Task: estimate the r2SCAN shifted to the HSE06 gap result for Li$_3$PuSe$_3$ (space group No. 148).
Answer: refractive index at long wavelengths 2.16, electronic permittivity 4.67, refractive index at 589 nm 2.26, birefringence at long wavelengths 0.036, birefringence at 589 nm 0.071 and onset of direct absorption at 1 per μm 2.68 eV

Task: estimate the r2SCAN+U result for MnSc$_3$O$_7$ (space group No. 4).
Answer: computed least direct gap 0.68 eV

Q: What does r2SCAN+rVV10 shifted to the HSE06 gap give for Cs$_2$RbMgBr$_5$ (space group No. 71)?
A: The onset of direct absorption at 1 per μm is 5.17 eV, the computed onset above band gap is 0.26 eV, the onset of direct absorption at 10 per μm is 6.05 eV, the direct absorption at 589 nm is 0.00 per μm and the efficiency of an ideal solar cell 0.5 μm thick by direct absorption is 0.0 %.

Q: What does DFT (r2SCAN) give for Cu$_5$Zn$_7$ (space group No. 12)?
A: The states at the Fermi level per eV per atom of its element (Cu 3d) is 0.076 and the states at the Fermi level per eV per atom of its element (Zn 3d) is 0.007.

Task: estimate the DFT (r2SCAN) result for AgGa(SeO$_3$)$_2$ (space group No. 62).
Answer: volume 13.2 Å³/atom

Task: estimate the r2SCAN+rVV10 result for CeSbBr6 (space group C2/m).
Answer: site moments (Ce) 1.01 μB

Q: What does DFT (r2SCAN) give for BaCa$_2$(PO$_4$)$_2$ (space group No. 148)?
A: The energy above hull is 40 meV/atom, the cohesive energy is 5.85 eV/atom and the density is 4.15 g/cm³.

Task: estimate the r2SCAN+SOC result for BiZnVO$_5$ (space group No. 14).
Answer: valence spin splitting 0.00 meV, valence spin splitting coefficient α 0.00 eV Å, conduction spin splitting 0.00 meV and conduction spin splitting coefficient α 0.00 eV Å